Calculated properties

Formula & Case & Functional & Remark & Result \\
\hline
the aqueous equilibrium [Au(SO3)(H2O)]⁻ + SO3²⁻ ⇌ [Au(SO3)2]³⁻ + H2O & ligand, in any protonation state: sulfite & LC-ωPBE-D3(BJ)/SMD//B3LYP-D4 with no outer waters & the same calculation in ωB97M-V/SMD missed its lab check; the method's mean absolute error on like measurements is 8.8 log units & log₁₀ K$_{bind}$ (25 °C) 17.9 \\
reaction of [Cu(H$_{2}$O)$_{6}$]²⁺ with H$_{2}$PO$_{4}$⁻ in water to give [Cu(H$_{2}$PO$_{4}$)(H$_{2}$O)$_{5}$]⁺ and H$_{2}$O & ligand, in any protonation state: phosphate & ωB97M-V/SMD//B3LYP-D4 with no outer waters & this method missed its lab check; the method's mean absolute error on like measurements is 8.1 log units & log₁₀ K$_{bind}$ (25 °C) 6.4; standard-state reaction Gibbs free energy (25 °C) -36.8 kJ mol⁻¹ \\
aqueous complexation reaction [Mg(H$_{2}$O)$_{6}$]2+ + NH$_{3}$ = [Mg(NH$_{3}$)(H$_{2}$O)$_{5}$]2+ + H$_{2}$O & - & r2SCAN-D4/SMD//B3LYP-D4 with no outer waters & the same calculation in ωB97M-V/SMD missed its lab check; the method's mean absolute error on like measurements is 8.8 log units & log₁₀ K$_{bind}$ (25 °C) 1.8 \\
reaction of [Cu(H$_{2}$O)$_{6}$]²⁺ with CH$_{2}$N$_{5}$⁻ in water to give [Cu(CH$_{2}$N$_{5}$)(H$_{2}$O)$_{5}$]⁺ and H$_{2}$O & ligand, in any protonation state: 5-aminotetrazolate & ωB97M-V/C-PCM//B3LYP-D4 with no outer waters & the same calculation in ωB97M-V/SMD missed its lab check & log₁₀ K$_{bind}$ (25 °C) 11.4 \\
aqueous equilibrium [Zn(SO4)(H2O)5] + SO4²⁻ ⇌ [Zn(SO4)2(H2O)4]²⁻ + H2O & ligand, in any protonation state: sulfate & r2SCAN-D4/SMD//B3LYP-D4 with 12 explicit outer waters & the same calculation in ωB97M-V/SMD missed its lab check; the method's mean absolute error on like measurements is 1.9 log units & log₁₀ K$_{bind}$ (25 °C) 1.3 \\
[Fe(H$_{2}$O)$_{6}$]³⁺(aq) + C$_{7}$H$_{5}$N$_{2}$⁻(aq) ⇌ [Fe(C$_{7}$H$_{6}$N$_{2}$)(OH)(H$_{2}$O)$_{4}$]²⁺(aq) + H$_{2}$O & ligand, in any protonation state: benzimidazole & ωB97M-V/SMD//B3LYP-D4 with no outer waters & this method missed its lab check; the method's mean absolute error on like measurements is 8.1 log units & log₁₀ K$_{bind}$ (25 °C) 26.6; standard-state reaction Gibbs free energy (25 °C) -151.7 kJ mol⁻¹ \\
[Co(H$_{2}$O)$_{6}$]³⁺ + C$_{2}$H$_{3}$N$_{3}$ ⇌ [Co(C$_{2}$H$_{3}$N$_{3}$)(H$_{2}$O)$_{5}$]³⁺ + H$_{2}$O in water & ligand, in any protonation state: 1,2,4-triazole & DLPNO-CCSD(T)/CBS//B3LYP-D4 plus ωB97M-V/SMD solvation with no outer waters & the same calculation in ωB97M-V/SMD missed its lab check; the method's mean absolute error on like measurements is 9.5 log units & log₁₀ K$_{bind}$ (25 °C) 8.3 \\
formation of [Au(C$_{2}$H$_{3}$O$_{2}$)(H$_{2}$O)] from [Au(H$_{2}$O)$_{2}$]⁺ and C$_{2}$H$_{3}$O$_{2}$⁻ in aqueous solution with loss of H$_{2}$O & ligand, in any protonation state: acetate & ωB97M-V/SMD//B3LYP-D4 with 12 explicit outer waters & this method missed its lab check; the method's mean absolute error on like measurements is 1.8 log units & log₁₀ K$_{bind}$ (25 °C) 4.8; standard-state reaction Gibbs free energy (25 °C) -27.5 kJ mol⁻¹ \\